Simulation summary

compound & space group & case & method & remark & Li 1s core-level binding energy shift relative to substitutional Li on the Ga site in charge state -2 [eV] & initial-state contribution to the Li 1s core-level shift relative to substitutional Li on the Ga site in charge state -2 [eV] & final-state component of the Li 1s CLS (vs. Li_Ga with q = -2) [eV] \\
\hline
beta-gallium(III) oxide & C2/m, no. 12 & pair made of Li replacing Ga and Li replacing Ga, charge 0, on the Ga site with 4 O at 1.84 to 1.87 Å, atom: Li with 4 O at 1.85 to 2.05 Å, part of the defect & r2SCAN ΔSCF & such values missed their lab check, which had only other elements & 1.22 & 1.27 & -0.05 \\